Simulation summary

| crystal | space group | functional | remark | E_mix (ref. VPd2 and TiPd2, both Immm) [meV atom⁻¹] |
|---|---|---|---|---|
| Pd8V3Ti | No. 12 | optPBE-vdW | doubtful: it includes the strain energy of another functional's geometry | 2.083 |